DFT results

We ran DFT-r2SCAN on LaTlO$_{3}$ [P6$_{3}$cm] and found that its magnetic moment is 0.00 μB/atom.

We ran r2SCANh on VTaO$_{4}$ [Cmmm] and found that its magnetic moment is 0.00 μB/atom.

When K2Cu3Se3 [Cmc21] is calculated with r2SCAN+rVV10, the magnetic moment is 0.00 μB/atom.

When tin dioxide [I$\bar{4}$3m] is calculated with r2SCAN+rVV10, the magnetic moment is 0.00 μB/atom.